Computed values

r²SCAN molecular dynamics predicts that the recoil ejection of F from the surface of reconstructed clean m-HfO2(001) surface, subsequently with O exchanged for 2 F (8.5 per nm²) (F atom 2.54 Å below the topmost atom, with 3 F-Hf bonds to the surface, 16.88 eV recoil along the outward surface normal, 1.06 nm² cell, 0 K, single trajectory) has a magnetic moment within the F's atomic spheres (at 45.11 fs) of 0.36 μB, a magnetic moment within the F's atomic spheres (at 58.26 fs) of 0.41 μB, a magnetic moment within the F's atomic spheres (at 72.76 fs) of 0.43 μB and a magnetic moment within the F's atomic spheres (at 88.09 fs) of 0.49 μB.

r²SCAN molecular dynamics predicts that the recoil ejection of F from the surface of AlN(0001), with NH2 on three in four of the top Al atoms and NH3 on the rest, then modified (NH2 replaced by F: 1.0 per nm²) (F atom 0.80 Å below the topmost atom, with 1 F-Al bond to the surface, 9.106 eV recoil along the outward surface normal, 1.00 nm² cell, 0 K, single trajectory) has a magnetic moment within the F's atomic spheres (at 5.73 fs) of 0.00 μB, a magnetic moment within the F's atomic spheres (at 11.92 fs) of 0.00 μB, a magnetic moment within the F's atomic spheres (at 17.45 fs) of 0.00 μB, a magnetic moment within the F's atomic spheres (at 24.54 fs) of 0.00 μB, a magnetic moment within the F's atomic spheres (at 30.85 fs) of 0.00 μB and a magnetic moment within the F's atomic spheres (at 38.91 fs) of 0.00 μB.